When ordered Hf₀.₅Ti₁.₅Sn (Amm2) is calculated with PET-OMAD-S (machine-learned potential), the mixing energy relative to Ti₂Sn and Hf₂Sn in the P63/mmc structure is 54.78 meV per atom.